formula; space group; system; theory; remark; result
gaseous TeCl(NEtMe)⁻; -; doublet, anion of: chloro(ethylmethylamido)tellurium; ωB97X-D3(BJ); -; "Te Hirshfeld charge -0.07 e; Cl Hirshfeld charge -0.64 e; sum of Hirshfeld atomic charges over the ethylmethylamido ligand -0.29 e; Hirshfeld spin population on the Te atom 0.71; Hirshfeld spin population on the Cl atom 0.05; Hirshfeld fragment spin of the N-ethyl-N-methylamido moiety 0.24"
PH3 on clean MgO(100); -; undissociated, 0.71 molecules/nm²; ωB97M-V//r²SCAN+rVV10; not checked against measurements; ΔE_ads (negative means binding) -0.34 eV
the transition state of the gas-phase reaction Si(OCH3)3(CH2CH2CH3) + B(OH)(OSiH3)2 → Si(OCH3)2(CH2CH2CH3)(OB(OSiH3)2) + CH3OH; -; "singlet path; second reactant: a molecular model of boron's hydroxyl; surface modeled: silica"; ωB97X-D3(BJ); -; "breaking Si–O bond length 1.80 angstrom; Mayer bond order of the scissile silicon–oxygen bond 0.78; breaking H–O bond length 1.39 angstrom; Mayer bond order of the scissile hydrogen–oxygen bond 0.23; incipient Si–O bond distance 2.10 angstrom; MBO(Si···O) for the bond being formed 0.46"
isolated neutral Na–Zn atom pair; -; lowest electronic state found, classical scattering, repulsive part of the potential, vs. center-of-mass energy; scalar-relativistic LDA; not checked against measurements; "σm at 100 eV 2.76 Å²; σm at 300 eV 1.63 Å²; σm at 1000 eV 0.770 Å²; σm at 3000 eV 0.353 Å²"
the second intermediate in the aqueous cleavage of the Si-O bond of SiF3-OSi(OH)3 (a cluster model of SiO2) by water (helped by HF); -; "3 further explicit waters, etchant at 1 mol/L, associative path; at this point: adduct"; ωB97M-V/SMD//B3LYP-D4; -; "Wiberg bond index (WBI) for the Si-O bond to the departing group 0.65; charge of the central Si in Knizia's intrinsic atomic orbital scheme 2.01 e; IAO charge q(O) of the leaving atom -1.02 e"
bare Ru(10-10); -; reaction MoO2Cl2 → MoO2Cl* + Cl*, 0.92 nm² cell; RPBE//r²SCAN+rVV10; "not checked against measurements; its electronic state is in doubt; r2SCAN+rVV10's magnetism here may be an artefact; the path is probably at a poor site"; reaction energy with the products still adsorbed, referenced to the separated reactants -2.19 eV
reaction of Si(OSiH3)(OH)2–OSiH3 (model compound for SiO2) with HF and the H3O⁺ ion that cleaves the Si–O linkage in water; -; 3 additional explicit water molecules, 1 M preassociated etchant, associative pathway; ωB97M-V/SMD//B3LYP-D4; this method missed its lab check; "Int3 adduct free energy vs. free reactants (25 °C) 34.9 kJ mol⁻¹; Gibbs free energy of the fourth transition state (Si-O bond cleavage) relative to the separated reactants at 25 °C 40.6 kJ mol⁻¹; free energy of the product complex with respect to the isolated reactants at 25 °C 19.6 kJ mol⁻¹"
LaIrP; I41md; r2SCAN structure; HSE06 + Boltzmann transport with a constant mean free path; the same calculation in r2SCAN missed its lab check; "effective carrier density derived from the magnitude of the averaged Hall coefficient at 295 K 2.77 ×10²² cm⁻³; carrier Hall mobility normalised to a mean free path of 1 nm at 295 K 1.15 cm²/Vs"
Ti2N (dititanium nitride); P42/mnm, No. 136; vacancy-assisted germanium migration, substitutional on the Ti site, paired with a Ti vacancy, chemical potentials limited by the elemental phases or spontaneous vacancy formation, competing compounds neglected; PBEsol on r²SCAN geometries; "the same calculation in r2SCAN missed its lab check; diffusion in real samples may be far faster"; "activation energy of diffusion with equilibrium vacancies, Ti-rich 5.60 eV; activation energy of diffusion with equilibrium vacancies, N-rich 3.40 eV"
CpTiCl3* + AlCl3* → CpTiCl2* + AlCl4* on the Al-terminated Al3Ti(110) surface; -; -; rev-vdW-DF2; a lower path, on which other bonds change too, may exist; "d(Ti–Cl) at the transition state for the bond being cleaved 3.05 angstrom; d(Cl–Al) at the transition state for the incipient bond 3.19 angstrom; imaginary frequency of the transition state (magnitude, rigid slab) 58 cm⁻¹; transition-state net Bader charge of the adsorbate -2.30 e; zero-point energy correction to the forward activation energy 0.00 eV"
amorphous SiO2 with 4.1 OH per nm²; -; "pentakis(dimethylamido)tantalum adsorbed on a full inhibitor layer of acetic acid (bound by AcOH + OH* → C2H3O2* + H2O; 3.4 per nm²), 1.45 nm² cell"; rev-vdW-DF2//r²SCAN+rVV10; "not checked against measurements; one patch of a glass that a learned potential made; the slab has a lower form"; E_ads of the molecule (negative = bound) -0.59 eV
amorphous InGaZnO4 (cooled at 270 K/ps); -; "Zn atom (bonded to 4 O; 3.01 Å from the defect) at interstitial H (charge -1; as H on metal; nearest metals Zn at 1.6 Å, In at 1.8 Å, Ga at 2.5 Å, Zn at 3.0 Å and In at 3.2 Å)"; HSE06 on r²SCAN geometries; "such values missed their lab check; a learned potential made the glass; usually not the lowest form at this charge"; ⁶⁷Zn C_Q 17.5 MHz
alpha-aluminum(III) oxide; R-3c, No. 167; Sc_Al, charge-neutral; r²SCAN + T-matrix; not checked against measurements; resonance frequency for phonon scattering 6.1 THz
W_Si defect 2.1 Å beneath the Sc-terminated (010) surface of ScSi; -; axes c < a < b, W relaxes off the site; BEEF-vdW on rescaled rev-vdW-DF2 geometries; "the same calculation in rev-vdW-DF2 missed its lab check on pure metals; a host atom moved far off its site"; ΔE_sub (W from W(s), Si to Si(s)) 3.22 eV
gas-phase dissociative ionization e⁻ + ZrF4(NHMe2) → ZrF4 + HNMe2⁺ + 2 e⁻; -; -; r²SCAN-D4//ωB97X-D3(BJ); not checked against measurements; thermodynamic threshold (T = 0 K) 9.05 eV
In-Zn-O in the amorphous phase (In:Zn at. ratio 1:3); -; O atom (bonded to 1 In and 3 Zn at 1.97 to 2.21 Å), defect-free, melt-quenched sample 1; r2SCAN; "such values missed their lab check; a learned potential made the glass"; "oxygen-17 quadrupolar coupling C_Q 3.15 MHz; asymmetry parameter η of the electric field gradient tensor 0.88"
isolated neutral Ne–Ti atom pair; -; zero of energy at infinitely separated atoms, lowest electronic state obtained; scalar-relativistic ωB97M-V; not checked against measurements; "pair potential V(r) at r = 0.9 Å 69.12 eV; pair potential V(r) at r = 1 Å 46.48 eV; pair potential V(r) at r = 1.1 Å 30.83 eV; pair potential V(r) at r = 1.2 Å 20.09 eV; pair potential V(r) at r = 1.3 Å 12.98 eV; pair potential V(r) at r = 1.4 Å 8.399 eV"
interstitial H in amorphous In-Zn oxide (In:Zn = 1:5); -; 150-atom sample no. 2, Fermi level at the conduction band minimum, against ½H2; HSE06 (relaxed in HSE06); "a learned potential made the glass; the activation energy is too high, to judge by measurements"; sum of the lowest formation energy and the long-range migration barrier, charge +1 0.03 eV
bare copper (111) substrate; -; "band of the skeletal bend at CH bonded to two C (mixed with the skeletal bend at CH bonded to two C and Cu; skeletal bend at C bonded to two C and N; the highest in wavenumber of 5 such; one mode per cell) at the reacting site after the step aniline → NHPh* + H* (aniline dissociates at a bond to H), slab model with a cell area of 0.9 nm²"; PBEsol; "not checked against measurements; the product may have lower forms"; out-of-plane IR intensity per cell 0.1 km/mol
gaseous Nb(NMe2)⁺; -; quartet, cation of: (dimethylamido)niobium; r²SCAN-D4//ωB97X-D3(BJ); the doublet is spin-contaminated, so the true gap may differ much; doublet–quartet electronic energy gap (ED − EQ) 0.52 eV
Si at a subsurface interstitial site of Ir(111); -; 1.7 silicon atoms per nm², in the most stable of the sites lying 2.15 to 4.3 Å under the surface; rev-vdW-DF2; metastable, as a structure with a displaced host atom lies over 1 eV lower; "Δr_max (host atoms) 0.44 angstrom; host strain energy E_strain 3.74 eV"
CH3CH2CH2C/Mo(110) adsorption system; -; -; optB88-vdW//rev-vdW-DF2; the same calculation in rev-vdW-DF2 missed its lab check; E_f (vs. CH4(g), H2(g)) 1.77 eV
the gas-phase reaction Mn(triaz)2 → Mn(triaz) + triaz; -; triaz: 1,3-diisopropyltriazenido; r²SCAN-D4//PBE0-D3(BJ); not checked against measurements; bond dissociation enthalpy, ΔH_298 357.6 kJ mol⁻¹
(100) HfF4; -; reaction Hf* + F* + CH3OH(g) → Hf(OCH3)* + HF(g) at a top Hf atom (originally bonded to 6 F), in-plane supercell area: 1.52 nm2; r²SCAN+rVV10; not checked against measurements; energy of reaction for ligand uptake -0.04 eV